Calculated properties

Cu3Na3O2S (space group R-3m) was studied in r2SCAN meta-GGA, where its density equals 3.72 g/cm³ and its cohesive energy equals 3.37 eV/atom.

Within r²SCAN+rVV10, AgIF4 (space group I4/mcm) is found to have a density of 5.34 g/cm³, an energy above competing phases of 82 meV/atom and a cohesive energy of 2.73 eV/atom.

Sc2HfNi2Ge3 (space group Cmcm) was studied in r2SCAN meta-GGA, where its density equals 7.74 g/cm³, its energy above competing phases equals 39 meV/atom, its cohesive energy equals 5.22 eV/atom and its states at Fermi level equals 0.62 per eV per atom.

Within r2SCAN meta-GGA, the strontium tantalum nitride SrTaN2 (space group R-3m) is found to have a density of 9.35 g/cm³, an energy above competing phases of 142 meV/atom, a cohesive energy of 6.02 eV/atom and a states at Fermi level of 0.34 per eV per atom.

Within r²SCAN+rVV10, the lithium niobium oxide Li3NbO4 (space group P-1) is found to have a density of 3.48 g/cm³ and an energy above competing phases of 28 meV/atom.

Li2PtSb (space group F-43m) was studied in r2SCAN meta-GGA, where its density equals 8.75 g/cm³, its energy above competing phases equals -20 meV/atom, its cohesive energy equals 3.58 eV/atom and its states at Fermi level equals 0.30 per eV per atom.

Within optB86b-vdW, the tin oxide SnO (space group P2_13) is found to have a density of 6.22 g/cm³ and an energy above competing phases of 92 meV/atom. In the lab, SnO (tetragonal, PbO (red) type, P4/nmm) shows a density of 6.4 g/cm³ (X-ray).

CaSiB5 (space group P4mm) was studied in r2SCAN meta-GGA, where its density equals 2.41 g/cm³, its energy above competing phases equals 252 meV/atom, its cohesive energy equals 5.56 eV/atom and its states at Fermi level equals 0.16 per eV per atom.